Ru (ruthenium) [P6₃/mmc], Mo_Ru-N_i pair, 96-site supercell, pair separation 3.63 Å, 2 common host neighbors, N coordinated by 6 Ru | r2SCAN | V_rel(pair) − ΣV_rel(isolated defects): -0.1 Å3 | largest displacement among the host lattice atoms: 0.14 Å | partial charge on molybdenum from Bader analysis: 0.82 e | minimum Mo-Ru distance: 2.63 Å | distance of the molybdenum atom from its nominal lattice position: 0.02 Å | partial charge on nitrogen from Bader analysis: -1.09 e